Computed values

CO adsorbed on Si-terminated hexagonal MoSi2(10-11) by rev-vdW-DF2 -> zero-point energy change on adsorption 0.07 eV, net Bader charge on the adsorbate -0.42 e, work function change on adsorption (one adsorbate per 1.07 nm²) 0.13 eV, highest harmonic wavenumber of the adsorbate 1910 cm-1
Al(N(CH3)2)2(Me-amd) adsorbed on Al/Rh-terminated RhAl(110), Me-amd: N,N'-dimethylacetamidinate by rev-vdW-DF2 -> zero-point energy change on adsorption 0.09 eV, net Bader charge on the adsorbate -0.38 e, work function change on adsorption (one adsorbate per 1.77 nm²) -1.41 eV, highest harmonic wavenumber of the adsorbate 3066 cm-1
CO2/Ir(211) by rev-vdW-DF2 -> zero-point energy change on adsorption -0.01 eV, net Bader charge on the adsorbate -0.53 e, work function change on adsorption (one adsorbate per 1.09 nm²) 0.63 eV, highest harmonic wavenumber of the adsorbate 1643 cm-1
SiClI3 adsorbed on the (110) facet of Mo3Si with Si as the terminating layer by rev-vdW-DF2 (remark: some starts fell apart, so it may be short-lived) -> zero-point energy change on adsorption 0 eV, net Bader charge on the adsorbate -0.58 e, work function change on adsorption (one adsorbate per 1.35 nm²) 0.27 eV, highest harmonic wavenumber of the adsorbate 471 cm-1
Hacac adsorbed on Ru(10-15), Hacac: acetylacetone (enol) by rev-vdW-DF2 -> zero-point energy change on adsorption 0 eV, net Bader charge on the adsorbate -0.46 e, work function change on adsorption (one adsorbate per 1.35 nm²) -0.47 eV, highest harmonic wavenumber of the adsorbate 3485 cm-1
adsorbed WO2F on Si-terminated tetragonal WSi2(112) by rev-vdW-DF2 -> zero-point energy change on adsorption 0.04 eV, net Bader charge on the adsorbate -1.59 e, work function change on adsorption (one adsorbate per 1.24 nm²) 0.55 eV, highest harmonic wavenumber of the adsorbate 612 cm-1
SiH3I adsorbed on the Ni/Si-terminated NiSi(111) surface by rev-vdW-DF2 -> zero-point energy change on adsorption 0.02 eV, net Bader charge on the adsorbate 0.10 e, work function change on adsorption (one adsorbate per 1.16 nm²) -0.66 eV, highest harmonic wavenumber of the adsorbate 2207 cm-1
Rh(acac)3 adsorbed on Si-terminated MnP-type RhSi(011) (axes b < a < c), acac: acetylacetonate by rev-vdW-DF2 -> zero-point energy change on adsorption -0.04 eV, net Bader charge on the adsorbate -0.93 e, work function change on adsorption (one adsorbate per 1.58 nm²) -1.61 eV, highest harmonic wavenumber of the adsorbate 3115 cm-1
NH3 adsorbed on Si-terminated IrSi(011) (axes b < a < c) by rev-vdW-DF2 -> zero-point energy change on adsorption 0.12 eV, net Bader charge on the adsorbate 0.02 e, work function change on adsorption (one adsorbate per 1.57 nm²) -0.79 eV, highest harmonic wavenumber of the adsorbate 3400 cm-1
TiCl3* on Si-terminated TiSi(210) (cell axes b < c < a) by rev-vdW-DF2 -> zero-point energy change on adsorption 0.03 eV, net Bader charge on the adsorbate -0.46 e, work function change on adsorption (one adsorbate per 0.97 nm²) 0.12 eV, highest harmonic wavenumber of the adsorbate 358 cm-1
surface-bound Al(CH3CH(CH2)CH3)I2 on the (110) facet of gamma-phase TiAl terminated by aluminum atoms by rev-vdW-DF2 (remark: some starts fell apart, so it may be short-lived) -> zero-point energy change on adsorption 0 eV, net Bader charge on the adsorbate -1.04 e, work function change on adsorption (one adsorbate per 1.37 nm²) 0.37 eV, highest harmonic wavenumber of the adsorbate 3003 cm-1
Al(CH2CHCH2)(CH3)2 adsorbed on the Al/Ni-terminated NiAl(110) surface by rev-vdW-DF2 -> zero-point energy change on adsorption -0.01 eV, net Bader charge on the adsorbate -0.38 e, work function change on adsorption (one adsorbate per 0.94 nm²) -0.41 eV, highest harmonic wavenumber of the adsorbate 3062 cm-1
Ti(N(CH3)2)4 adsorbed on Si/Ti-terminated C54-TiSi2(131) (axes a < b < c) by rev-vdW-DF2 (remark: some starts fell apart, so it may be short-lived) -> zero-point energy change on adsorption 0.16 eV, net Bader charge on the adsorbate -0.61 e, work function change on adsorption (one adsorbate per 1.84 nm²) -0.90 eV, highest harmonic wavenumber of the adsorbate 3089 cm-1
CF2O adsorbed on Rh(111) by rev-vdW-DF2 -> zero-point energy change on adsorption -0.01 eV, net Bader charge on the adsorbate -0.64 e, work function change on adsorption (one adsorbate per 1.01 nm²) 0.43 eV, highest harmonic wavenumber of the adsorbate 1018 cm-1
adsorbed Cl atom on the Si-terminated PtSi(011) surface (axes b < a < c) by rev-vdW-DF2 -> zero-point energy change on adsorption 0.03 eV, net Bader charge on the adsorbate -0.72 e, work function change on adsorption (one adsorbate per 1.58 nm²) 0.07 eV, highest harmonic wavenumber of the adsorbate 335 cm-1
N2 adsorbed on the Al/Sc-terminated Al3Sc(111) surface by rev-vdW-DF2 -> zero-point energy change on adsorption 0.06 eV, net Bader charge on the adsorbate -3.18 e, work function change on adsorption (one adsorbate per 1.16 nm²) -0.11 eV, highest harmonic wavenumber of the adsorbate 875 cm-1
PH3/Cu(111) by rev-vdW-DF2 -> zero-point energy change on adsorption 0.07 eV, net Bader charge on the adsorbate 0.14 e, work function change on adsorption (one adsorbate per 0.9 nm²) -0.77 eV, highest harmonic wavenumber of the adsorbate 2338 cm-1
cyclo[CH2CH2CH2CHCH] adsorbed on Ru/Si-terminated CsCl-type RuSi(110) by rev-vdW-DF2 -> zero-point energy change on adsorption 0.01 eV, net Bader charge on the adsorbate -0.08 e, work function change on adsorption (one adsorbate per 0.97 nm²) -0.88 eV, highest harmonic wavenumber of the adsorbate 3069 cm-1
bromine adatom on the (100) face of HfN with both hafnium and nitrogen in the terminating layer by rev-vdW-DF2 (remark: the program warned about an electronic state) -> zero-point energy change on adsorption 0.02 eV, net Bader charge on the adsorbate -0.70 e, work function change on adsorption (one adsorbate per 1.03 nm²) 0.80 eV, highest harmonic wavenumber of the adsorbate 161 cm-1
cyclo[CH2CH2CH2CH2CHCH] adsorbed on Al-terminated RuAl(100) by rev-vdW-DF2 -> zero-point energy change on adsorption -0.05 eV, net Bader charge on the adsorbate -1.47 e, work function change on adsorption (one adsorbate per 1.07 nm²) 0.37 eV, highest harmonic wavenumber of the adsorbate 2957 cm-1
CH3C(CH3)O/Co(0001) by rev-vdW-DF2 -> zero-point energy change on adsorption 0.02 eV, net Bader charge on the adsorbate -0.53 e, work function change on adsorption (one adsorbate per 0.85 nm²) -0.87 eV, highest harmonic wavenumber of the adsorbate 3018 cm-1
C2H6 adsorbed on the (111) facet of NiSi2 with Si as the terminating layer by rev-vdW-DF2 -> zero-point energy change on adsorption 0.01 eV, net Bader charge on the adsorbate -0.03 e, work function change on adsorption (one adsorbate per 1.15 nm²) -0.06 eV, highest harmonic wavenumber of the adsorbate 3009 cm-1
H2O/Ni(111) by rev-vdW-DF2 -> zero-point energy change on adsorption 0.07 eV, net Bader charge on the adsorbate 0.03 e, work function change on adsorption (one adsorbate per 0.85 nm²) -0.63 eV, highest harmonic wavenumber of the adsorbate 3635 cm-1
N(CH3)3/W(110) by rev-vdW-DF2 -> zero-point energy change on adsorption 0.05 eV, net Bader charge on the adsorbate -0.01 e, work function change on adsorption (one adsorbate per 1.14 nm²) -1.02 eV, highest harmonic wavenumber of the adsorbate 3011 cm-1
NbH3Cp2 adsorbed on Si-terminated NbSi2(10-12) by rev-vdW-DF2 -> zero-point energy change on adsorption -0.01 eV, net Bader charge on the adsorbate 0.02 e, work function change on adsorption (one adsorbate per 2.05 nm²) -1.39 eV, highest harmonic wavenumber of the adsorbate 3163 cm-1
iPr-dad adsorbed on Co/Si-terminated CoSi(100), iPr-dad: 1,4-diisopropyl-1,4-diazabutadiene by rev-vdW-DF2 -> zero-point energy change on adsorption 0.02 eV, net Bader charge on the adsorbate -1.46 e, work function change on adsorption (one adsorbate per 1.56 nm²) -0.88 eV, highest harmonic wavenumber of the adsorbate 3023 cm-1
CH4 adsorbed on Co/Si-terminated CoSi2(110) by rev-vdW-DF2 -> zero-point energy change on adsorption 0.01 eV, net Bader charge on the adsorbate -0.02 e, work function change on adsorption (one adsorbate per 1.21 nm²) -0.10 eV, highest harmonic wavenumber of the adsorbate 3057 cm-1
MoCl5/Mo(321) by rev-vdW-DF2 (remark: some starts fell apart, so it may be short-lived) -> zero-point energy change on adsorption 0.02 eV, net Bader charge on the adsorbate -1.78 e, work function change on adsorption (one adsorbate per 1.11 nm²) 0.78 eV, highest harmonic wavenumber of the adsorbate 313 cm-1
AlCl3 on the Al-terminated (001) surface of θ-phase CuAl2 by rev-vdW-DF2 -> zero-point energy change on adsorption 0.01 eV, net Bader charge on the adsorbate -1.27 e, work function change on adsorption (one adsorbate per 1.46 nm²) 0.70 eV, highest harmonic wavenumber of the adsorbate 507 cm-1
HF/Pt(111) by rev-vdW-DF2 -> zero-point energy change on adsorption 0.01 eV, net Bader charge on the adsorbate -0.06 e, work function change on adsorption (one adsorbate per 1.29 nm²) 0.50 eV, highest harmonic wavenumber of the adsorbate 3623 cm-1
HBr on N-terminated ε-TaN(10-11) by rev-vdW-DF2 -> zero-point energy change on adsorption 0.02 eV, net Bader charge on the adsorbate -0.14 e, work function change on adsorption (one adsorbate per 1.12 nm²) -0.34 eV, highest harmonic wavenumber of the adsorbate 1755 cm-1
NHNH adsorbed on the Mo/N-terminated (001) surface of β-Mo2N by rev-vdW-DF2 -> zero-point energy change on adsorption 0.08 eV, net Bader charge on the adsorbate -0.90 e, work function change on adsorption (one adsorbate per 1.08 nm²) -0.41 eV, highest harmonic wavenumber of the adsorbate 3338 cm-1